Calculated properties

Q: What does N12 give for the Sc₂Se₃(001) surface [Fddd] (22.8 Å thick layer)?
A: The electron affinity χ is 4.16 eV.

Task: estimate the SevenNet-l3i5 (machine-learned potential) result for CrRu₃ [P6₃/mmc].
Answer: average volume per atom 13.5 Å³/atom